Computed values

- a-HfO$_2$ slab with 6.7 surface OH per nm², reaction O-H* + Ru(acac)3 → O-Ru(acac)2* + Hacac (Ru(acac)3 = tris(acetylacetonato)ruthenium), 2.39 nm² cell, gas at 10 Pa: transition-state theory on rev-vdW-DF2//r²SCAN+rVV10 (remark: this method missed its lab check on sticking probabilities; one patch of a glass that a learned potential made) common logarithm of the net per-site reaction rate in s⁻¹ at 150 °C, competition from other reactions ignored -6.5, common logarithm of the net per-site reaction rate in s⁻¹ at 250 °C, competition from other reactions ignored -6.1, common logarithm of the net per-site reaction rate in s⁻¹ at 350 °C, competition from other reactions ignored -5.8, common logarithm of the net per-site reaction rate in s⁻¹ at 450 °C, competition from other reactions ignored -5.5
- a-SiO$_2$ slab with 4.1 surface OH per nm², Mo(CO)6 adsorbed on a full inhibitor layer of octylphosphonic acid (bound by OctPO3H2 + OH* → PC8H18O3* + H2O; 4.1 per nm²), 1.45 nm² cell: transition-state theory on ωB97M-V//r²SCAN+rVV10 (remark: not checked against measurements; one patch of a glass that a learned potential made; the slab has a lower form; with estimated vibrations) Arrhenius parameter E$_a$ of molecular desorption at 250 °C 0.44 eV, log10 of the first-order rate constant for molecular desorption in s⁻¹ at 150 °C 11.1, log10 of the first-order rate constant for molecular desorption in s⁻¹ at 250 °C 12.1, log10 of the first-order rate constant for molecular desorption in s⁻¹ at 350 °C 12.8
- clean tungsten (110) surface, reaction MoCl5 → MoCl4* + Cl* at a full inhibitor layer of (3-aminopropyl)triethoxysilane (bound by APTES → SiC7H18NO2* + C2H5O*; 1.3 per nm²), less one molecule per cell,, 1.48 nm² cell, gas at 10 Pa: transition-state theory on r²SCAN+rVV10 (remark: not checked against measurements; other bonds change too; the product can fall back, so it assumes a further step that takes 1 s; with estimated vibrations) common logarithm of the net per-site reaction rate in s⁻¹ at 250 °C, competition from other reactions ignored 4.0, common logarithm of the net per-site reaction rate in s⁻¹ at 400 °C, competition from other reactions ignored 3.6, common logarithm of the net per-site reaction rate in s⁻¹ at 550 °C, competition from other reactions ignored 3.2
- bare TiN(100), reaction [C7H5O2]* + Ru(tmm)(CO)3 → [C7H5O2]Ru(tmm)(CO)2* + CO (Ru(tmm)(CO)3 = tricarbonyl(trimethylenemethane)ruthenium) at a full inhibitor layer of benzoic acid (bound by PhCOOH → C7H5O2* + ½ H2; 5.6 per nm²), less one molecule per cell,, 1.78 nm² cell, gas at 10 Pa: transition-state theory on r²SCAN+rVV10 (remark: not checked against measurements; from a constrained structure, not a true saddle; with estimated vibrations) log10 of the frequency factor for reaction of the adsorbed molecule in s⁻¹ at 250 °C 11.3, log10 of the rate constant from the adsorbed state in s⁻¹ at 250 °C -56.5
- clean ruthenium (0001) surface, reaction [C8H17S]* + HfCl4 → Cl* + [C8H17S]HfCl3 at a full inhibitor layer of 1-octanethiol (bound by OctSH → C8H17S* + ½ H2; 5.7 per nm²), less one molecule per cell,, 1.57 nm² cell: r²SCAN+rVV10 (remark: not checked against measurements; the reference layer relaxed to a lower form) ΔE$_r$ for non-interacting reactants going to non-interacting products 2.29 eV
- disordered RuO$_2$/Ru(0001) with 3.8 OH nm⁻², a stand-in for ruthenium's native oxide, reaction Ru(chd)(CO)3 → Ru(chd)(CO)2* + CO* (Ru(chd)(CO)3 = tricarbonyl(1,3-cyclohexadiene)ruthenium), 1.57 nm² cell, gas at 10 Pa: transition-state theory on r²SCAN+rVV10 (remark: this method missed its lab check on sticking probabilities; a lower, reacted state exists; one patch of a glass that a learned potential made; the product can fall back, so it assumes a further step that takes 1 s; with estimated vibrations) common logarithm of the net per-site reaction rate in s⁻¹ at 150 °C, competition from other reactions ignored -5.6, common logarithm of the net per-site reaction rate in s⁻¹ at 250 °C, competition from other reactions ignored -7.5, common logarithm of the net per-site reaction rate in s⁻¹ at 350 °C, competition from other reactions ignored -8.9, common logarithm of the net per-site reaction rate in s⁻¹ at 450 °C, competition from other reactions ignored -9.8
- bare Cu(111), (ethylcyclopentadienyl)(pyrrolyl)ruthenium adsorbed on a full inhibitor layer of aniline (bound by aniline → C6H6N* + ½ H2; 5.4 per nm²), 1.48 nm² cell: r²SCAN+rVV10 closest H···C contact, H of the molecule to C of an inhibitor 2.65 Å, h(Ru) of the precursor above the uppermost heavy atom of the unperturbed layer 4.0 Å, sum of the Bader net atomic charges over the adsorbed molecule 0.00 e
- Si0.5Ge0.5(100)-(2×1), with one H on each dimer atom, reaction Ge-H* + MoO2Cl2 → Ge-(MoO2Cl2·H)*, 1.22 nm² cell, gas at 10 Pa: transition-state theory on optB88-vdW//r²SCAN+rVV10 (remark: r2SCAN+rVV10 missed its lab check on sticking probabilities; one random arrangement of the alloy; the product can fall back, so it assumes a further step that takes 1 s; with estimated vibrations) common logarithm of the net per-site reaction rate in s⁻¹ at 150 °C, competition from other reactions ignored -11.0, common logarithm of the net per-site reaction rate in s⁻¹ at 250 °C, competition from other reactions ignored -11.5, common logarithm of the net per-site reaction rate in s⁻¹ at 350 °C, competition from other reactions ignored -11.8, common logarithm of the net per-site reaction rate in s⁻¹ at 450 °C, competition from other reactions ignored -12.0